Simulation summary

formula & space group & system & functional & result & experiment \\
\hline
BaCaP$_2$As$_2$ & P$\bar{1}$, triclinic & - & GGA-PBEsol & D(E) averaged from about 0.4 eV below to about 0.4 eV above E$_F$ 0.219 states/eV per atom; highest zone-center phonon frequency of the computed cell 382.0 cm-1; mixing energy relative to BaPAs and CaPAs in the P21/m structure 46.28 meV per atom & - \\
MgAgCl$_3$ & R$\bar{3}$, rhombohedral & - & PET-OMAD-S+D3(BJ) (machine-learned potential) & heat of formation -1.4 eV/atom & - \\
ZrWCoSi$_2$ & I$\bar{4}$m2, tetragonal & ε$_{biax}$ = +1.5% in the (110) plane & HSE & D(E) averaged from about 0.2 eV below to about 0.2 eV above E$_F$ 0.307 states/eV per atom; spin polarization near E$_F$ -5.44 %; highest spin magnetic moment among all atomic sites 2.080 μ_B & - \\
kesterite Ag2ZnGeS4 & I-4 & - & r²SCAN & volumetric mass density 4.659 g cm⁻³; average nearest-neighbor distance 2.327 angstrom; length of lattice vector a 5.743 angstrom; c-axis length 10.42 angstrom; average nearest-neighbor distance at the 4-coordinate Ge site 2.234 angstrom & Ag2ZnGeS4 (tetragonal): density = 4.6799 g/cm³ (calculated from X-ray cell) \\